Simulation summary

1. tetragonal Fe4Ir (I4/m), 193Ir Mössbauer resonance: DFT-r2SCAN quadrupole splitting (Ir) 0.45 mm/s, field gradient Vzz (Ir) 2.90 ×10²¹ V/m², field gradient's asymmetry (Ir) 0.00
2. Fe5O8 (C2/m): DFT-r2SCAN nearest neighbours (Fe–O) 1.78 Å
3. tetragonal Zr4PtGa (P4/mcc): DFT-r2SCAN magnetic moment 0.00 μB/atom
4. orthorhombic CrNi2 (Cmcm): r²SCAN with spin–orbit coupling magnetic anisotropy constant 0.20 MJ/m³, magnetic anisotropy energy 0.041 meV per magnetic atom
5. cubic MnIrPd6 (Fm-3m): r²SCAN with spin–orbit coupling orbital moments (spins along c, Mn) 0.015 μB, orbital moments (spins along c, Ir) 0.051 μB, orbital moments (spins along a, Mn) 0.016 μB, orbital moments (spins along a, Ir) 0.037 μB
6. rhombohedral LaAlO3, hydrogen in an interstitial position paired with a substitutional calcium impurity at the lanthanum site: DFT-HSE06 binding energy (positive if they attract) (Ca_La(0) + H_i(+1) → Ca_La–H_i(+1)) 0.37 eV, binding energy (positive if they attract) (Ca_La(-1) + H_i(+1) → Ca_La–H_i(0)) 0.46 eV, binding energy (positive if they attract) (Ca_La(-1) + H_i(-1) → Ca_La–H_i(-2)) -0.08 eV
7. tetragonal YTa2Fe2 (I4/mmm): r²SCAN with spin–orbit coupling orbital moments (spins along a, Fe) 0.028 μB
8. tetragonal CuMg4O5 (I4/mmm): DFT-r2SCAN Curie temperature 199 K
9. tetragonal Mn2Co2RhPtAl2 (P-4m2): r²SCAN with spin–orbit coupling magnetic anisotropy constant -0.19 MJ/m³, magnetic anisotropy energy -0.031 meV per magnetic atom
10. orthorhombic Co4Ir (Imma): r²SCAN with spin–orbit coupling orbital moments (spins along c, Ir) 0.114 μB, orbital moments (spins along a, Ir) 0.111 μB
11. trigonal AgAuNb2S4 (P-3m1): DFT-r2SCAN field gradient Vzz (Au) -40.7 ×10²¹ V/m², field gradient's asymmetry (Au) 0.00, quadrupole coupling size (Au) 539 MHz, highest NQR line (Au) 269 MHz
12. tetragonal SrFeRuGe2 (I-4m2): r²SCAN with spin–orbit coupling orbital moments (spins along c, Fe) 0.061 μB, orbital moments (spins along c, Ru) -0.015 μB
13. CaRh2IrC (P4/mmm): DFT-r2SCAN field gradient Vzz (Rh) 0.43 ×10²¹ V/m², field gradient's asymmetry (Rh) 0.13
14. InGeIrO6 (P-31c), 193Ir Mössbauer spectrum: DFT-r2SCAN quadrupole splitting (Ir) 1.26 mm/s, field gradient Vzz (Ir) 8.17 ×10²¹ V/m², field gradient's asymmetry (Ir) 0.00
15. orthorhombic CsHgScSe3 (Cmcm): r²SCAN+rVV10 field gradient Vzz (Hg) -17.8 ×10²¹ V/m², field gradient's asymmetry (Hg) 0.42
16. triclinic BaP8 (P-1): r²SCAN with spin–orbit coupling (remark: The undoped crystal's own electrons and holes change the coefficient by 10 μV/K or more up to 10¹⁸ per cm³ at 900 K, and the second set's often at heavier doping and lower temperature too. Those values hang on the gap, and on giving electrons and holes the same relaxation time. r2SCAN usually makes a gap too narrow. HSE06 gives these bands a gap of 1.44 eV) undoped Seebeck coefficient (best conducting, 900 K) 106 μV/K, undoped Seebeck coefficient (second, 900 K) -62 μV/K